Simulation summary

rubidium chloride (space group Cmmm), -1.2% biaxial strain in the (110) plane | PBE+D4 | theoretical largest spacing between adjacent energy levels near the Fermi level: 5.187 eV | theoretical HOMO-LUMO gap: 5.187 eV; vs observed: unstrained RbCl (Fm-3m): band gap = 8.3 eV
Zn2Cd2S3Se (space group P3m1), gold incorporated on the cadmium sublattice (next to 1 S and 3 Se), 1 of 8 replaced | HSE06 | theoretical largest spacing between adjacent energy levels near the Fermi level: 1.434 eV | theoretical HOMO-LUMO gap: 0.000 eV